Computed values

Formula & System & Functional & Remark & E_sol(Nd), hexagonal Nd2O3 consumed, monoclinic HfO2 released [eV per Nd] \\
\hline
vacuum-separated Hf0.5Zr0.5O2 (001) slab containing 6 cation planes and constructed from the non-centrosymmetric orthorhombic structure (space group Pca2_1) & P along c, Hf/Zr alternating planes, 1×2, +P face capped with 2 OH⁻ and −P face with 2 H⁺, 2×Nd_Hf and 1×V_O per 53 Å² cell, dopants in the topmost cation layer at the H⁺-capped −P face & one-shot HSE06 on r2SCAN+rVV10 orbitals and geometries & not checked against measurements & -0.624 \\